{"compound": "gaseous RhF3⁻", "system": "doublet, anion of: rhodium trifluoride", "method": "PBE0-D3(BJ)//ωB97X-D3(BJ)", "remark": "a ground state's spin is unsure", "electronic energy of the quartet relative to the doublet [eV]": 0.00}
{"compound": "gaseous TiCl2(NH3)⁻", "system": "doublet, anion of: amminedichlorotitanium", "method": "r²SCAN-D4//ωB97X-D3(BJ)", "remark": "a ground state's spin is unsure", "electronic energy of the quartet relative to the doublet [eV]": 0.06}
{"compound": "gaseous RuO2F2⁻", "system": "doublet, anion of: difluorodioxoruthenium", "method": "ωB97M-V//ωB97X-D3(BJ)", "electronic energy of the quartet relative to the doublet [eV]": 0.39}
{"compound": "gaseous Rh(OMe)2", "system": "name: dimethoxorhodium", "method": "PBE0-D3(BJ)//ωB97X-D3(BJ)", "electronic energy of the quartet relative to the doublet [eV]": 0.13}
{"compound": "gaseous IrClBr2⁻", "system": "doublet, anion of: dibromochloroiridium", "method": "B2GP-PLYP-D3(BJ)//ωB97X-D3(BJ)", "remark": "a ground state's spin is unsure", "electronic energy of the quartet relative to the doublet [eV]": 0.16}
{"compound": "gaseous RuBr4⁺", "system": "doublet, cation of: ruthenium tetrabromide", "method": "ωB97M-V//ωB97X-D3(BJ)", "electronic energy of the quartet relative to the doublet [eV]": 0.33}
{"compound": "gaseous Mo(C4H6)(CO)⁺", "system": "doublet, cation of: (butadiene)(carbonyl)molybdenum", "method": "ωB97M-V//ωB97X-D3(BJ)", "remark": "a ground state's spin is unsure", "electronic energy of the quartet relative to the doublet [eV]": 0.07}
{"compound": "gaseous Ru(allyl)I⁺", "system": "doublet, cation of: (allyl)iodoruthenium", "method": "PBE0-D3(BJ)//ωB97X-D3(BJ)", "remark": "a ground state's spin is unsure", "electronic energy of the quartet relative to the doublet [eV]": -0.09}
{"compound": "gaseous Ru(dmae)", "system": "name: (2-dimethylaminoethoxo)ruthenium", "method": "B2GP-PLYP-D3(BJ)//ωB97X-D3(BJ)", "remark": "a ground state's spin is unsure; spin-contaminated", "electronic energy of the quartet relative to the doublet [eV]": 0.08}
{"compound": "gaseous Rh(iPr-amd)⁺", "system": "doublet, cation of: (N,N'-diisopropylacetamidinato)rhodium", "method": "B2GP-PLYP-D3(BJ)//ωB97X-D3(BJ)", "electronic energy of the quartet relative to the doublet [eV]": 0.63}
{"compound": "gaseous MoCp2Cl2⁻", "system": "doublet, in loosely held pieces, anion of: dichlorobis(cyclopentadienyl)molybdenum", "method": "ωB97M-V//ωB97X-D3(BJ)", "electronic energy of the quartet relative to the doublet [eV]": 0.38}
{"compound": "gaseous IrOI⁻", "system": "doublet, anion of: iodooxoiridium", "method": "B2GP-PLYP-D3(BJ)//ωB97X-D3(BJ)", "remark": "a ground state's spin is unsure; spin-contaminated", "electronic energy of the quartet relative to the doublet [eV]": 0.06}
{"compound": "gaseous Fe(CO)3(OH2)⁻", "system": "doublet, in loosely held pieces, anion of: aquatricarbonyliron", "method": "B2GP-PLYP-D3(BJ)//ωB97X-D3(BJ)", "remark": "a ground state's spin is unsure; spin-contaminated; an electronic state is unsure", "electronic energy of the quartet relative to the doublet [eV]": -0.68}
{"compound": "gaseous RuF3Cl⁺", "system": "doublet, cation of: chlorotrifluororuthenium", "method": "r²SCAN-D4//ωB97X-D3(BJ)", "remark": "a ground state's spin is unsure", "electronic energy of the quartet relative to the doublet [eV]": -0.03}
{"compound": "gaseous IrOCl⁺", "system": "doublet, cation of: chlorooxoiridium", "method": "ωB97M-V//ωB97X-D3(BJ)", "electronic energy of the quartet relative to the doublet [eV]": 0.45}
{"compound": "gaseous Rh(OH)⁻", "system": "doublet, anion of: hydroxorhodium", "method": "ωB97M-V//ωB97X-D3(BJ)", "remark": "a ground state's spin is unsure; spin-contaminated", "electronic energy of the quartet relative to the doublet [eV]": 0.11}